DFT results

HSE run on MgZn₅O₆ (space group No. 8) finished: calculated band gap = 2.76 eV
r²SCAN run on D024 HfPd₃, (0001) surface plane, 20.9 Å film (remark: doubtful: it includes the strain energy of another functional's geometry) finished: surface energy = 1.70 J/m²
MACE-MPA-0 (machine-learned potential) run on In₇Bi (space group No. 187) finished: shear modulus (Hill average) = 2.02 GPa, Young's modulus (Hill average) = 5.92 GPa, elastic constant C11 = 32.65 GPa, elastic constant C12 = 30.73 GPa, elastic constant C13 = 26.23 GPa, elastic constant C33 = 46.00 GPa
revPBE run on AlHfN₂F (space group No. 187), (112̄0) surface plane, 11.6 Å film finished: calculated band gap = 0.65 eV
LDA run on β-silicon nitride, (0001) surface plane, 4.4 Å film finished: electron affinity = 4.83 eV; vs measured: Si3N4 (amorphous): electron affinity 2.1 eV
LDA run on K3Na3B2S6 (space group P-1) finished: calculated widest gap near the Fermi level = 2.419 eV, calculated gap between filled and empty levels = 2.419 eV
HSE06@PBE run on rhombohedral molybdenum disulfide, ultrathin sheet, 1 layer finished: electron affinity = 3.67 eV; vs measured: MoS2 (P63/mmc): electron affinity 4 eV
GGA-PBE run on PbSnSeTe (space group R3m), neutral Sn vacancy, 28-atom cell, from the pure elements finished: formation energy = 1.38 eV
PET-OMat-S (machine-learned potential) run on ordered LiCl₀.₇₅Br₀.₂₅ (space group No. 166), (112̄0) surface plane, 3.7 Å film finished: surface energy = 0.18 J/m²
HSE06@PBE run on ZnTe (space group P63mc), (10-10) surface, 3.7 Å film finished: calculated smallest direct gap = 2.867 eV; vs measured: bulk ZnTe (cubic, F-43m): band gap 2.2 eV (298 K)
GGA-PBE run on MoWS₂Se₂, ultrathin sheet (remark: doubtful) finished: ionization energy = 5.89 eV
r²SCAN run on Mo₃CrN₄ (space group No. 187), (112̄0) surface plane, 5.6 Å film (remark: doubtful) finished: surface energy = 2.39 J/m²